First-principles data

r2SCAN meta-GGA predicts that fcc Ir (Fm-3m) (+1.5% shear strain between [110] and [001]) has a mean distance to the nearest neighbour of 2.710 Å, a shortest distance from Ir to its first shell of neighbours of 2.710 Å and a longest distance from Ir to its first shell of neighbours of 2.738 Å.
r2SCAN meta-GGA predicts that hexagonal Zr<sub>4</sub>SnC<sub>2</sub>Se (No. 187) (-2.25% biaxial strain in (0001), no Poisson relaxation) has a mean distance to the nearest neighbour of 2.450 Å, a shortest distance from Zr to its first shell of neighbours of 2.295 Å and a longest distance from Zr to its first shell of neighbours of 2.302 Å.
r2SCAN meta-GGA gives tetragonal MoNi<sub>2</sub>Ag (No. 123) (in the unit cell of MoNi<sub>2</sub>Zn) a mean distance to the nearest neighbour of 2.551 Å and a mean distance from the Ag site to its 12 nearest neighbours of 2.615 Å.
r2SCAN+D3(BJ) gives triclinic ScPS<sub>4</sub> (scandium thiophosphate) (No. 2) (-2.25% biaxial strain in (001), no Poisson relaxation) a mean distance to the nearest neighbour of 2.111 Å, a shortest distance from P to its first shell of neighbours of 1.988 Å and a longest distance from P to its first shell of neighbours of 2.052 Å.